formula	space group	case	theory	remark	result	experiment
trigonal C2Nb3S4Ta3	P-3m1, no. 164	-	rev-vdW-DF2	-	DOS within ~0.4 eV of EF 0.688 states/eV per atom	-
monoclinic CoNi2RuSi8	P2/m, no. 10	under biaxial strain of -1.2% in the (001) plane	DFT (PBE)	-	DOS within ~0.4 eV of EF 0.284 states/eV per atom; elastic strain energy 2.785 meV/atom; mean in-plane stress (negative in compression) -2.775 GPa	-
AlC3V4 MAX phase	-	under biaxial strain of +1.5% in the (0001) plane	DFT (PBE)	-	DOS within ~0.4 eV of EF 0.459 states/eV per atom; elastic strain energy 6.425 meV/atom; mean in-plane stress (negative in compression) 6.870 GPa	-
white tin (Sn)	-	-	optB88-vdW	-	DOS within ~0.4 eV of EF 0.546 states/eV per atom	-
tetragonal CoNb4Si	P4/mcc, no. 124	-	r2SCAN meta-GGA	-	DOS within ~0.4 eV of EF 0.843 states/eV per atom	-
NbTi3O8	Pmm2	-	DFT-LDA	-	DOS within ~0.4 eV of EF 0.481 states/eV per atom	-
E-phase NiSiTi	-	+2% biaxial strain parallel to (001), zero out-of-plane strain	DFT-LDA	-	DOS within ~0.4 eV of EF 0.547 states/eV per atom; elastic strain energy 13.63 meV/atom; mean in-plane stress (negative in compression) 8.261 GPa	-
trigonal Cu8S7Se	P3m1, no. 156	-	DFT (PBE)	-	DOS within ~0.4 eV of EF 0.710 states/eV per atom	-
TlSe	I4/mcm	-	LDA (VWN)	doubtful	DOS within ~0.4 eV of EF 0.255 states/eV per atom	-
spinel LiTi2O4	Fd-3m	+1.5% biaxial strain in the (001) plane	PBEsol+U	-	DOS within ~0.4 eV of EF 0.318 states/eV per atom	-
monoclinic Ge5Pb3	Pm, no. 6	at the lattice parameters of Sn3Ge5	rev-vdW-DF2	-	DOS within ~0.4 eV of EF 0.408 states/eV per atom	-
pyrite-type PtSb2	Pa-3, no. 205	-	DFT (PBE)	-	DOS within ~0.4 eV of EF 0.201 states/eV per atom; Hill-averaged shear modulus GH 56.82 GPa; VRH-averaged elastic modulus E 143.8 GPa; second-order elastic constant C11 205.4 GPa; second-order elastic constant C12 50.23 GPa; second-order elastic constant C44 46.04 GPa	C11 260 GPa (pyrite, single crystal, 298 K, ultrasonic pulse-echo), C12 68 GPa (pyrite, single crystal, 298 K, ultrasonic pulse-echo), C44 59 GPa (pyrite, single crystal, 298 K, ultrasonic pulse-echo)